First-principles data

[DFT-PBEsol] monoclinic scandium orthophosphate (P2/c, monoclinic): lowest zone-centre optic mode frequency (negative when imaginary) = 151.3 cm⁻¹, orientationally averaged electronic relative permittivity εr,∞ = 4.476, directionally averaged long-wavelength refractive index = 2.116
[DFT (LDA)] NbNi2 (Cmcm), +0.8% biaxial strain in the (001) plane: average DOS within approximately ±0.2 eV of the Fermi level = 0.806 states/eV per atom
[r²SCANh] rhombohedral BiAlSe3 (R3m, rhombohedral): calculated minimum direct energy gap = 1.611 eV
[rMS-RPBEl] cubic ZrRuFeSn (F-43m, cubic), uniaxial [110] strain of +2.4%, laterally clamped: ΔE vs. the undeformed cell = 8.948 meV/atom, stress along the uniaxial loading direction (positive for tension) = 7.620 GPa